We ran r²SCAN on Si (Fd-3m) doped with 1.85 at.% substitutional N (9.2×10²⁰ cm⁻³) (neutral dopants in a periodic supercell, lattice constants fixed at the undoped r2SCAN values, 3m site symmetry, without SOC) (remark: not checked against measurements; another form is close in energy, and other methods may prefer it) and found that its theoretical change in the gap between the host-like VBM and CBM on doping is 0.042 eV.